AlGe2Sb (I-42d) was studied in r2SCAN, where its bulk modulus equals 59 GPa.
The (11-20) surface plane of cesium hexafluoroaurate (CsAuF6) (R-3) (thickness t = 8.0 Å) was studied in r2SCAN+SOC, where its ionisation energy equals 8.98 eV.